Within r2SCAN meta-GGA, BGdIr4 [Cmmm, No. 65] is found to have a ΔEf of -0.58 eV/atom.

Within r2SCAN meta-GGA, defect chalcopyrite cadmium aluminum selenide [I-4, No. 82] is found to have a ΔEf of -0.97 eV/atom.